Calculations on a pair made of oxygen-site fluorine and hafnium-site magnesium in ordered Hf₀.₅Zr₀.₅O₂ (Pc) (polar orthorhombic phase, Hf and Zr in alternate (001) planes, charge 0, spin 1/2, on the O site with 1 Hf and 2 Zr at a mean 2.11 Å, about C1 symmetry, nucleus: O with 1 Hf at 2.00 Å, 1 Zr at 2.10 Å and 1 Mg at 2.16 Å, 2.63 Å from the atom with the most spin) with r²SCAN on HSE06 geometries (remark: this charge is never the stable one) yield a ¹⁷O nuclear quadrupole coupling e²Qq/h of -1.02 MHz and a Voronoi spin population of the atom of 0.077 electrons.
With r²SCAN ΔSCF on r²SCAN+rVV10 geometries, we obtain for a surface Ir atom (bonded to 9 Ir, and to Br of the adsorbate; 0.1 Å above the adsorbate-free surface's top heavy atom; one of 3 alike) beside intact adsorbed SiBr4 on bare Ir(111) (coverage 0.98 per nm²) (remark: its lab check passed, but had no case like this; at best metastable, as a reacted form is lower) an Ir 4f7/2 core-level binding energy (CLBE, Fermi-level reference, aligned to one measured peak) of 60.61 eV, a ΔEB(Ir 4f7/2) relative to the substrate line of -0.20 eV, an Ir 4f7/2 XPS shift due to initial-state effects, measured from the substrate's own peak of -0.29 eV and a final-state component of the Ir 4f7/2 CLS (referenced to the substrate line) of 0.09 eV.
Calculations on the surface step Si₃H₈* + Cl* → SiH₃SiH₂SiH₂* + HCl* on the Co/Si-terminated CoSi(100) surface at a preadsorbed Cl coverage of 8.5 nm⁻² (surface cell area 1.17 nm²) with harmonic transition-state theory on rev-vdW-DF2 (remark: this method missed its lab check on clean surfaces' barriers; the surface itself rearranges; the layer rearranges into a higher form than its reference, and a lower one may exist; the barrier may be too high, as the path starts above the reactants' lowest state) yield a log10(k_rev/s⁻¹) at 300 °C, per site at unit coverages of -3.3.
With PBEsol ΔSCF on r²SCAN+rVV10 geometries, we obtain for a surface O atom (bonded to Hf, and to C of the adsorbate; 0.6 Å above the adsorbate-free surface's top heavy atom) beside intact adsorbed Mo(CO)6 on clean (001) face of HfO₂ in the monoclinic phase (coverage 0.95 × 10¹⁴ cm⁻²) (remark: its lab check passed, but had no case like this; the surface is metastable, as it has a lower form; a bond of the surface opens) an EB(O 1s) (adsorbate-free surface E_vac = 0, calibrated to one experimental line) of 537.35 eV and a ΔEB(O 1s) relative to the substrate line of 1.17 eV.